Computed values

At the HSE12 level, a neutral silicon vacancy (site 4 of 7) in monoclinic PdNi7GeSi7 (#6) (calculated in a cell of 32 atoms) shows a density of states within about 0.4 eV of the Fermi level of 0.202 states/eV per atom. According to r²SCAN+D3(BJ), monoclinic Zr2SeTe3 (#6) has a lattice constant a of 6.657 Å, a lattice constant b of 3.930 Å, a lattice constant c of 6.814 Å, a density of 6.000 g/cm³, a mean distance to the nearest neighbour of 2.793 Å and a mean distance from Te to its 3 nearest neighbours of 2.903 Å. At the r2SCAN level, rhombohedral KBiSeTe (11-20) (#160) (6.6 Å thick layer) shows an ionization energy of 4.52 eV. At the HSE06 level, a nanosheet of Ni2SeS3 shows a lattice constant a of 6.663 Å and a height between the outermost atoms of 2.712 Å. At the HSE12 level, a neutral Se vacancy (site 2 of 2) in PbSnSSe (Cm) (36-atom cell) shows a computed widest gap near the Fermi level of 0.701 eV and a computed gap between filled and empty levels of 0.701 eV. At the HSE06 level, cubic Cs2TlMnCl6 (110) (#225) (14.9 Å thick layer) shows a work function of 5.92 eV. At the HISS level, the (010) surface of Cd4HgSeTe4 (Cm) (4.5 Å film) shows a computed band gap of 2.80 eV. According to PBEsol, LuBiO4 (P2/c) has a mean electron effective mass of 0.22 m_e. According to PBEsol, Bi substituting for Ir in Cs2IrF2Br4 (C2/m) (1 in 4) (remark: doubtful: the moment doesn't fit the electron count, so bands are partly filled on this k-mesh) has a density of states within about 0.4 eV of the Fermi level of 0.456 states/eV per atom, a spin polarisation near the Fermi level of -47.73 %, a net spin moment of the cell of 3.862 μB and a largest spin moment on one atom of 0.632 μB. According to DSH, a neutral Po vacancy in Rb2ZnPo2 (Ibam) (30-atom cell) has a computed widest gap near the Fermi level of 1.968 eV and a computed gap between filled and empty levels of 1.968 eV. At the HSE06 level, tellurium substituting for selenium (site 1 of 4) in trigonal GeBi4Se7 (#164) (site fraction 1/21) shows a computed widest gap near the Fermi level of 0.900 eV and a computed gap between filled and empty levels of 0.900 eV. According to PBEsol, Pt substituting for Ag in Pd5AgP (P4/mmm) (1 in 4) has a density of states within about 0.4 eV of the Fermi level of 0.561 states/eV per atom. At the HSE06 level, monoclinic CsKO (001) (#12) (20.3 Å thick layer) shows an electron affinity of 0.97 eV. According to optPBE-vdW, orthorhombic Sc3Rh (010) (#62) (12.6 Å thick layer) has a work function of 3.14 eV. At the HSE06 level, orthorhombic Si6C5Ge (#21) shows a computed widest gap near the Fermi level of 0.851 eV and a computed gap between filled and empty levels of 0.851 eV. At the HSE06 level, rhombohedral K2SrCr2O8 (#166) shows a computed widest gap near the Fermi level of 4.291 eV and a computed gap between filled and empty levels of 4.291 eV.